Calculated properties

formula & space group & method & result \\
\hline
Mn$_{3}$AuZn & I4mm, No. 107 & r2SCAN meta-GGA & current spin polarisation (positive for majority spin) 32 %; minimum plasma energy ħω_p over all directions 2.18 eV; ħω_p (largest principal component) 5.08 eV; resistivity–mean free path product 15.4 10⁻¹⁶ Ω m²; (ρλ)_min (best transport axis) 12.0 10⁻¹⁶ Ω m²; resistivity × electron MFP, worst axis 34.6 10⁻¹⁶ Ω m² \\
CsKNi$_{3}$As$_{3}$ & Amm2, No. 38 & r2SCAN+rVV10 & current spin polarisation (positive for majority spin) 0.0 %; r.m.s. velocity on the Fermi surface 3.35 10⁵ m/s; minimum plasma energy ħω_p over all directions 0.70 eV; resistivity–mean free path product 23.7 10⁻¹⁶ Ω m²; (ρλ)_min (best transport axis) 8.9 10⁻¹⁶ Ω m²; resistivity × electron MFP, worst axis 188.3 10⁻¹⁶ Ω m² \\
Chevrel phase InMo$_{6}$Se$_{8}$ & R$\bar{3}$, No. 148 & r2SCAN meta-GGA & current spin polarisation (positive for majority spin) 0.0 %; minimum plasma energy ħω_p over all directions 1.36 eV; ħω_p (largest principal component) 1.50 eV; resistivity–mean free path product 43.5 10⁻¹⁶ Ω m²; (ρλ)_min (best transport axis) 40.3 10⁻¹⁶ Ω m²; resistivity × electron MFP, worst axis 45.3 10⁻¹⁶ Ω m² \\
Rb$_{2}$K$_{2}$I & P$\bar{3}$m1, No. 164 & r2SCAN+rVV10 & current spin polarisation (positive for majority spin) 0.0 %; r.m.s. velocity on the Fermi surface 6.55 10⁵ m/s; minimum plasma energy ħω_p over all directions 0.43 eV; resistivity–mean free path product 41.8 10⁻¹⁶ Ω m²; (ρλ)_min (best transport axis) 28.4 10⁻¹⁶ Ω m²; resistivity × electron MFP, worst axis 733.8 10⁻¹⁶ Ω m² \\